Simulation summary

1. CaSn$_2$O$_4$ (space group Imma, #74): r2SCAN Sn–O nearest-neighbor distance 2.08 Å, Ca–O nearest-neighbor distance 2.32 Å
2. AgIn$_2$AsTe$_2$ (space group I$\bar{4}$m2, #119): r2SCAN+rVV10 In–As nearest-neighbor distance 2.66 Å, Ag–Te nearest-neighbor distance 2.76 Å
3. SrP2 (space group P21/c): r2SCAN nearest-neighbour P–P distance 2.20 Å, Sr–P nearest-neighbor distance 3.05 Å
4. ZnNiTe (space group R3m): r2SCAN+rVV10 Zn–Ni nearest-neighbor distance 2.38 Å, Ni–Te nearest-neighbor distance 2.50 Å
5. MgBi$_2$ (space group Cmcm, #63): r2SCAN+rVV10 Mg–Bi nearest-neighbor distance 3.11 Å
6. chalcopyrite InGaP$_2$: r2SCAN Ga–P nearest-neighbor distance 2.37 Å, In–P nearest-neighbor distance 2.55 Å
7. BiNi$_2$SnO$_6$ (space group R3, #146): r2SCAN Ni–O nearest-neighbor distance 2.01 Å, Sn–O nearest-neighbor distance 2.05 Å, Bi–O nearest-neighbor distance 2.22 Å
8. AlVTe2O8 (space group P21/c): r2SCAN+rVV10 V–O nearest-neighbor distance 1.62 Å, Al–O nearest-neighbor distance 1.81 Å, Te–O nearest-neighbor distance 1.87 Å
9. dibismuth tetroxide (space group P4$_2$/mnm, #136): r2SCAN Bi–O nearest-neighbor distance 2.22 Å
10. Gd2CBr (space group P63/mmc): r2SCAN Gd–C nearest-neighbor distance 2.51 Å, Gd–Br nearest-neighbor distance 3.14 Å
11. Nb$_3$VO$_8$ (space group Cm, #8): r2SCAN+U Nb–O nearest-neighbor distance 1.78 Å, V–O nearest-neighbor distance 1.97 Å
12. NpS$_2$Cl$_2$ (space group C2/m, #12): r2SCAN+rVV10 nearest-neighbour S–S distance 2.05 Å, Np–Cl nearest-neighbor distance 2.71 Å
13. double perovskite Sr$_2$YSbO$_6$: r2SCAN Sb–O nearest-neighbor distance 1.99 Å, Y–O nearest-neighbor distance 2.23 Å, Sr–O nearest-neighbor distance 2.53 Å
14. Pt$_5$CdAs (space group P4/mmm, #123): r2SCAN Pt–As nearest-neighbor distance 2.52 Å, Pt–Cd nearest-neighbor distance 2.81 Å
15. orthorhombic strontium zirconium oxide (space group Pnma, #62): r2SCAN Zr–O nearest-neighbor distance 2.10 Å, Sr–O nearest-neighbor distance 2.52 Å
16. Hg3Te2Se (space group Imm2): r2SCAN+rVV10 Hg–Se nearest-neighbor distance 2.66 Å, Hg–Te nearest-neighbor distance 2.81 Å
17. magnesium gallium sulfide (space group R$\bar{3}$m, #166): r2SCAN+rVV10 Ga–S nearest-neighbor distance 2.18 Å, Mg–S nearest-neighbor distance 2.53 Å
18. Y$_3$TaO$_7$ (space group Cmcm, #63): r2SCAN Ta–O nearest-neighbor distance 1.97 Å, Y–O nearest-neighbor distance 2.19 Å
19. EuCd$_2$P$_2$ (space group P$\bar{3}$m1, #164): r2SCAN Cd–P nearest-neighbor distance 2.63 Å, Eu–P nearest-neighbor distance 3.06 Å
20. Zn4SeS3 (space group P-43m): r2SCAN Zn–S nearest-neighbor distance 2.34 Å, Zn–Se nearest-neighbor distance 2.42 Å
21. BaSrPtGa (space group R3m, #160): r2SCAN+rVV10 Pt–Ga nearest-neighbor distance 2.56 Å, Sr–Ga nearest-neighbor distance 3.23 Å, Ba–Pt nearest-neighbor distance 3.35 Å
22. BaZn(CO$_3$)F$_2$ (space group P6$_3$/m, #176): r2SCAN C–O nearest-neighbor distance 1.28 Å, Zn–F nearest-neighbor distance 2.01 Å, Ba–F nearest-neighbor distance 2.84 Å
23. CsHg2PuBr8 (space group P-1): r2SCAN+rVV10 Hg–Br nearest-neighbor distance 2.54 Å, Pu–Br nearest-neighbor distance 2.85 Å, Cs–Br nearest-neighbor distance 3.62 Å
24. strontium orthogermanate (space group Pna2$_1$, #33): r2SCAN Ge–O nearest-neighbor distance 1.74 Å, Sr–O nearest-neighbor distance 2.42 Å
25. LaMnC (space group P4/nmm, #129): r2SCAN+rVV10 Mn–C nearest-neighbor distance 2.04 Å, La–C nearest-neighbor distance 2.83 Å
26. Ni(VO)$_2$(PO$_4$)$_2$ (space group P2$_1$/c, #14): r2SCAN+U P–O nearest-neighbor distance 1.52 Å, V–O nearest-neighbor distance 1.66 Å, Ni–O nearest-neighbor distance 2.03 Å
27. rock-salt tin monotelluride (space group Fm$\bar{3}$m, #225): r2SCAN+rVV10 Sn–Te nearest-neighbor distance 3.16 Å
28. K2VO2F3 (space group Pnma): r2SCAN V–O nearest-neighbor distance 1.63 Å, V–F nearest-neighbor distance 1.86 Å, K–F nearest-neighbor distance 2.61 Å
29. Bi4O7 (space group P-1): r2SCAN Bi–O nearest-neighbor distance 2.06 Å
30. alpha-NaFeO2-type SrHfN2 (space group R-3m): r2SCAN Hf–N nearest-neighbor distance 2.26 Å, Sr–N nearest-neighbor distance 2.63 Å
31. Gd2Sn2O7 (space group Fd-3m): r2SCAN Sn–O nearest-neighbor distance 2.06 Å, Gd–O nearest-neighbor distance 2.27 Å
32. Cd$_4$Te$_3$Se (space group R3m, #160): r2SCAN+rVV10 Cd–Se nearest-neighbor distance 2.64 Å, Cd–Te nearest-neighbor distance 2.80 Å